First-principles data

formula; space group; case; method; remark; result
H-terminated 4H-SiC(0001) (one H per surface Si atom); -; reaction Si-H* + MoO2Cl2 → Si-(MoO2Cl2·H)*, in-plane cell area 0.98 nm²; ωB97M-V//r2SCAN+rVV10; "r2SCAN+rVV10 missed its lab check on barriers; on the hexagonally stacked one of this polytype's two terraces"; "ETS − EIS, with the adsorbed state as initial state (IS) 1.20 eV; TS energy relative to separated reactants 0.85 eV"
alpha-quartz silica; -; boron on the silicon site complexed with nitrogen on the oxygen site, charge -1, spin 1/2, about C1 symmetry, nucleus: B with 3 O at 1.47 Å and 1 N at 1.53 Å, part of the defect, 1.53 Å from the atom with the most spin; DFT-HSE06; in a test radical the isotropic part was over 25% off the all-electron value; "A(¹¹B) principal value (smallest in magnitude) -16.4 MHz; middle ¹¹B hyperfine tensor eigenvalue (ordered by magnitude) -24.0 MHz; ¹¹B hyperfine tensor eigenvalue of largest magnitude -26.3 MHz; core-polarization correction to the ¹¹B Fermi-contact hyperfine coupling 1.97 MHz"
ZrO2(-111) (monoclinic, clean surface); -; adsorbed product of the step Hf(NMe2)4 → Hf(NMe2)3* + NMe2*, adsorbate coverage of 0.75 per nm²; r2SCAN on r2SCAN+rVV10 geometries; the product may have lower forms; ΔVL on adsorption with respect to the adsorbate-free substrate -0.62 eV
bare C54-TiSi2(001); -; "Si atom (in SiH2; bonded to 2 H, and to 2 Si and Ti of the surface) of reacted SiH2Cl2 (split into SiH2 (on Si and Ti) and 2 × Cl (on Ti)), coverage 0.64 per nm²"; r2SCAN on r2SCAN+rVV10 geometries; "the thin slab distorts; the surface is metastable, as it has a lower form; other products may be lower"; "ground-state partial charge on Si from Bader analysis 0.90 e; Bader atomic charge q(Si) in the core-hole final state, hole charge counted -0.29 e; number of electrons gained by the adsorbate on core-hole formation from Bader analysis, which overestimates the charge transfer 1.57"
Si(111), with one H on each top Si atom; -; etch step (*Si)3SiH + H2O(g) → (*Si)3Si(OH) + H2(g) (H2O replacing H), 1.15 nm² cell; r2SCAN+rVV10; -; length of the newly formed Si-O bond in the product 1.66 angstrom
indium gallium oxide (amorphous, 1 In per 5 Ga); -; "O atom (bonded to 3 In and 1 Ga; 3.67 Å from the defect) at interstitial H (charge +1; as a hydroxyl; nearest metals Ga at 2.3 Å, Ga at 2.4 Å, Ga at 2.5 Å, In at 3.1 Å and In at 3.2 Å)"; LAK on r2SCAN geometries; "such values missed their lab check; a learned potential made the glass"; ¹⁷O C_Q 2.13 MHz
SiO2/Si0.5Ge0.5(001) strained to Si; -; "Si atom (bonded to 3 O at 1.61 to 1.63 Å and 1 Si at 2.32 Å; 0.5 Å into the Si0.5Ge0.5 from the interface) in a stack"; HSE06 ΔSCF; "atoms' shifts narrowly missed their lab check; one small model of the interface; the alloy is an ordered stand-in; the frozen core made Si's shifts 12% too large in test molecules"; Si 2p core-electron binding energy shift (ΔCEBE), with the Si0.5Ge0.5 interior average set to zero 2.15 eV
reaction SiH4* → SiH3* + H* on Si-terminated CoSi2(111) precovered with 3.6 CO per nm²; -; slab cell with a surface area of 1.12 nm²; rev-vdW-DF2; this method missed its lab check on clean surfaces' barriers; "barrier height from the adsorbed reactant to the transition state 0.68 eV; activation barrier for the back reaction starting from separately adsorbed products 1.15 eV; energy of the activated complex relative to the reactant in the gas phase 0.40 eV"
Ti_In with added H near the a-HfO2/a-In2O3 interface; -; 3.0 Å from interface 1 on the amorphous In2O3 side; DFT-r2SCAN; "one site in one model; not checked against measurements"; "H binding energy at fixed charge state q = +2 (free-atom reference, positive = bound) 4.71 eV; detachment energy of hydrogen as a free atom when the Fermi level lies at the valence band edge of amorphous In2O3 4.72 eV; binding energy Eb referenced to an isolated H atom, positive for a bound state, for the Fermi level at the middle of the amorphous In2O3 band gap 4.38 eV; binding energy with respect to atomic H (positive = exothermic binding) at EF = EC of amorphous In2O3 3.82 eV"
H_i in a-In-Ga-Zn-O (In:Ga:Zn = 1:3:2); -; realization no. 4 of the 168-atom cell; HISS; "a learned potential made the glass; the activation energy is too high, to judge by measurements; the highest saddle's energy is only estimated"; long-range migration enthalpy Em from the ground-state site, q = +1 1.34 eV
otherwise H-covered GaN(0001); -; "reaction Al(CH3)3(g) + NH2* → NH(Al(CH3)2)* + CH4(g) (exchange with a surface group; the two bonds swap partners) at a surface Ga atom, H on three top atoms in four, a neighbouring Ga bears H, 1.05 nm² cell"; RPBE//r2SCAN+rVV10; "not checked against measurements; other bonds change too; the surface rearranged as it relaxed"; "reaction energy ΔE, separated reactants → separated products -0.94 eV; energy of the adsorbed products relative to the separated reactants, before desorption -0.88 eV; desorption energy of the gas-phase product -0.06 eV"
a-InGaZnO (In:Ga:Zn = 1:2:1); -; "O atom (bonded to 2 Ga and 1 Zn; 3.64 Å from the defect) at interstitial H (charge +1; as a hydroxyl; nearest metals Ga at 2.4 Å, Ga at 2.4 Å, Zn at 2.4 Å, Ga at 2.7 Å and Zn at 2.8 Å)"; HSE06 on r2SCAN geometries; "such values missed their lab check; a learned potential made the glass"; ¹⁷O C_Q 6.24 MHz
2H-molybdenum diselenide; -; rhenium on the molybdenum site; DD-RSH-CAM; -; "nearest-neighbour Re–Se distance, charge state -1 2.44 angstrom; Re displacement from the ideal lattice site, charge state -1 0.28 angstrom"
monoclinic Al8Mo3; No. 12; Mo on Al's site paired with one Al vacancy, angle between the a and c axes of 101°; DFT-PBEsol; "the same calculation in r2SCAN missed its lab check on diffusion in compounds; a lower path may exist; the path runs obliquely to this direction"; "activation energy for migration along [001] 2.36 eV; Ea of diffusion along [001], formation energy included, stoichiometric material at 300 °C 5.01 eV; activation energy for c-axis migration, measured from the lowest-lying metastable configuration on the path 1.85 eV"
P segregant at the Ti-terminated Ru(0001)/TiN(111) coincidence interface; -; solute coverage 1 atom per 1.01 nm², 16:13 coincidence cell, 13.9° rotation, TiN strained 0.3% and 0.3%; DFT-r2SCAN; "not checked against measurements; an idealized interface, with no sites tried inside the TiN; the conductor would break within itself first"; surface segregation energy E_seg^surf relative to substitution in bulk Ru, solute on the Ru fracture surface (negative if bound) -2.64 eV
gas-phase dissociative ionization e⁻ + SnH(NMe2) → Sn(NMe2) + H⁺ + 2 e⁻; -; -; B2GP-PLYP-D3(BJ)//ωB97X-D3(BJ); not checked against measurements; thermodynamic threshold energy at 0 K 16.20 eV
cubic Pd3TlH; No. 221; r2SCAN-optimized geometry; HSE06 + Boltzmann transport with a constant mean free path; "the same calculation in r2SCAN missed its lab check; the mean Hall coefficient's sign depends on the scattering that is assumed"; ordinary low-field Hall coefficient RH at 295 K (negative for electrons) -0.366 ×10⁻¹⁰ m³/C
β-Si3N4(0001) functionalized with NH2 at 6.0/nm² and NH at 6.0/nm²; -; band of the N-H stretch of hydrogen-bonded NH bonded to Hf and Si (one mode per cell) at the reacting site after the step N-H* + Hf(MeCp)2Me(OMe) → N-Hf(MeCp)2(OMe)* + CH4, 1.5 nm² per periodic cell; rev-vdW-DF2; the product may have lower forms; average interatomic distance in the bonds that stretch 1.038 angstrom
orthorhombic disilicon dinitride oxide (Si2N2O); No. 36; fluorine on the oxygen site complexed with phosphorus on the silicon site, charge 0, atom: P with 3 N at 1.73 to 1.76 Å, part of the defect; PBEsol ΔSCF on r2SCAN geometries; such values missed their lab check, which had only other elements; P 2p core-level binding energy shift relative to substitutional P on the Si site in charge state +1 -3.32 eV
gas-phase dissociative ionization e⁻ + RhCp(C2Me2)(CO) → RhCp(C2Me2) + CO⁺ + 2 e⁻; -; C2Me2: 2-butyne; B2GP-PLYP-D3(BJ)//ωB97X-D3(BJ); not checked against measurements; thermodynamic threshold energy at 0 K 15.40 eV
Ca-doped tetragonal (P42/nmc) Hf0.5Zr0.5O2 with Ca on 3.12% of cation sites and compensating vacancies on 1.56% of O sites; -; on a (111) polar-phase template at +1% epitaxial strain, in its own energetically favored orientation, one Zr16Hf15CaO63 quasirandom configuration; DFT (LDA); not checked against measurements; tr(ε∞)/3 5.32
(100) HfF4 surface; -; reaction Hf(hfac)3* + F* → Hf vacancy + HfF(hfac)3(g) at a top Hf atom (originally bonded to 6 F), 1.52 nm² slab cell; HSE06-D3(BJ)//r2SCAN+rVV10; "not checked against measurements; a state may be metastable; crowded by its periodic images"; ΔE_des of the etch product 2.52 eV
antipolar orthorhombic HfO2 (Pbca) with 6.25% N substitution on the anion sublattice and 3.12% compensating vacancies on the O sublattice; -; Hf32O58N4 supercell, cell shape and volume relaxed to zero stress; r2SCAN+rVV10; not checked against measurements; energy relative to the polar orthorhombic Pca2_1 phase -3.1 meV per formula unit
InGaZnO4 in the amorphous phase; -; "O atom (bonded to 1 Ga and 3 Zn; to 1 Ga and 2 Zn without the defect; 1.67 Å from the defect) at an O vacancy (charge +2; the missing O was bonded to 1 In and 3 Zn; nearest metals Zn at 2.0 Å, Zn at 2.1 Å, In at 2.3 Å, Zn at 2.6 Å and In at 3.2 Å)"; HSE06 on r2SCAN geometries; "such values missed their lab check; a learned potential made the glass"; ¹⁷O C_Q -2.04 MHz